{"compound": "tetragonal KAg2PS4", "space_group": "I-42m", "method": "PBE", "remark": "without LO-TO splitting", "highest optical phonon frequency at Γ [cm⁻¹]": 497}
{"compound": "tetragonal InGa2As3", "space_group": "I-4m2", "system": "biaxially strained by +2.4% in the (001) plane, cell otherwise fixed", "method": "PBE+D3(BJ)", "remark": "without LO-TO splitting", "highest optical phonon frequency at Γ [cm⁻¹]": 240}
{"compound": "hexagonal strontium", "space_group": "P6_3/mmc", "method": "PBEsol", "remark": "without LO-TO splitting", "highest optical phonon frequency at Γ [cm⁻¹]": 97}
{"compound": "Mg2SSe", "space_group": "R-3m", "system": "-2.4% biaxial strain in the (11-20) plane", "method": "PBEsol+D3(BJ)", "remark": "without LO-TO splitting", "highest optical phonon frequency at Γ [cm⁻¹]": 374}
{"compound": "orthorhombic VPdNi", "space_group": "Imm2", "method": "PET-OMat-S (machine-learned potential)", "remark": "without LO-TO splitting", "highest optical phonon frequency at Γ [cm⁻¹]": 236}
{"compound": "In2AlSb2As", "space_group": "P3m1", "system": "-1.2% biaxial strain in the (0001) plane", "method": "r2SCAN", "remark": "without LO-TO splitting", "highest optical phonon frequency at Γ [cm⁻¹]": 351}
{"compound": "VFe2Al", "space_group": "Fm-3m", "method": "PBE", "remark": "without LO-TO splitting", "highest optical phonon frequency at Γ [cm⁻¹]": 374}
{"compound": "orthorhombic SrCaAsI", "space_group": "Pmm2", "method": "PET-OMat-S (machine-learned potential)", "remark": "without LO-TO splitting", "highest optical phonon frequency at Γ [cm⁻¹]": 228}